DFT results

crystal & space group & method & remark & mixing energy relative to LiTa$_3$O$_8$ and LiNb$_3$O$_8$ in the C2/c structure [meV/atom] \\
\hline
Li2Ta3Nb3O16 & C2 & TPSSh & doubtful: it includes the strain energy of another functional's geometry & 0.634 \\